Calculated properties

We ran PET-OMat-S (machine-learned potential) on MgAgAl4 [C2/m] (+2.4% biaxial strain in the (001) plane) and found that its total energy per atom referenced to zero strain is 4.203 meV/atom and its ⟨σ∥⟩ (tension positive) is 1.478 GPa. When γ-InSe (+1.12% shear strain between [1-100] and [11-20]) is calculated with PET-OMat-S+D3(BJ) (machine-learned potential), the total energy per atom referenced to zero strain is 0.205 meV/atom and the shear component of the stress tensor is 0.216 GPa.